Task: estimate the r2SCAN result for the neutral point defect V_Te in Cu4TeSe5 (space group No. 59) (supercell size: 40 atoms).
Answer: average displacement of first-nearest-neighbor atoms away from the defect site 0.135 Å and maximum change in position of a host atom 0.654 Å

Task: estimate the BEEF-vdW result for MnPtTe4 (space group No. 10).
Answer: magnetization M 0.40 μ_B/atom